{"formula": "bixbyite In2O3", "sg": "Ia-3", "case": "Mg on In's site next to a vacancy of In, charge -1, spin 1/2, on the In site with 6 O at a mean 2.18 Å and the In site with 6 O at a mean 2.19 Å, about C1 symmetry, nucleus: In with 6 O at 2.11 to 2.47 Å, 2.47 Å from the atom with the most spin", "xc": "PBEsol on HSE06 geometries", "NQCC of ¹¹⁵In [MHz]": 270, "atomic spin population (Voronoi partitioning) [electrons]": -0.002}
{"formula": "monoclinic indium gallium zinc oxide (InGaZnO4)", "sg": "No. 10", "case": "(Al_{Zn} + V_{In}) complex, Ga and Zn ordered in rows, charge -1, spin 1/2, on the In site with 6 O at a mean 2.19 Å, about Cs symmetry, nucleus: In with 6 O at 2.11 to 2.29 Å, 3.97 Å from the atom with the most spin, mean of 2 alike", "xc": "DD-PBE0 on HSE06 geometries", "NQCC of ¹¹⁵In [MHz]": -134, "atomic spin population (Voronoi partitioning) [electrons]": 0.000}